First-principles data

formula, symmetry, system, functional, remark, result
InAl2Sb3, Imm2, on the lattice of InGa2Sb3, r²SCAN, -, average nearest-neighbor distance 2.686 Å; ⟨d⟩ from the Al site to its 4 NNs 2.672 Å
ScZrVMn, Pmmm, +4.5% shear strain between [100] and [010], GGA-PBEsol, not the ground state, average nearest-neighbor distance 2.712 Å; shortest Mn nearest-neighbour distance 2.712 Å; longest Mn–X distance (X = first-shell neighbor) 2.831 Å
TiRuO4, P21/c, +2.25% shear strain between [001] and [010], GGA-PBEsol, -, average nearest-neighbor distance 1.961 Å; shortest Ti nearest-neighbour distance 1.958 Å; longest Ti–X distance (X = first-shell neighbor) 2.043 Å
ZnSnO₃, "R3c, #161", "-3.6% biaxial strain in (0001), no Poisson relaxation", GGA-PBE, -, average nearest-neighbor distance 1.984 Å; shortest O nearest-neighbour distance 1.974 Å; longest O–X distance (X = first-shell neighbor) 2.263 Å
RuFe₂Ni, "P4/mmm, #123", "+3% strain along [001], no Poisson relaxation", GGA-PBEsol, -, average nearest-neighbor distance 2.474 Å; shortest Ru nearest-neighbour distance 2.543 Å; longest Ru–X distance (X = first-shell neighbor) 2.676 Å
Eu3In2O5F2, I4/mmm, on the lattice of Ba3In2O5F2, GGA-PBEsol, -, average nearest-neighbor distance 2.298 Å; avg. 1NN shell distance (Eu site) 2.879 Å
ScInN₂, "C2/m, #12", "+2.25% biaxial strain in (001), no Poisson relaxation", DFT-LDA, -, average nearest-neighbor distance 2.260 Å; shortest N nearest-neighbour distance 2.219 Å; longest N–X distance (X = first-shell neighbor) 2.362 Å
CoNi₃Si₄, "R3, #146", +4.5% shear deformation between [0001] and [112̄0], GGA-PBE, -, average nearest-neighbor distance 2.345 Å; shortest Si nearest-neighbour distance 2.319 Å; longest Si–X distance (X = first-shell neighbor) 2.835 Å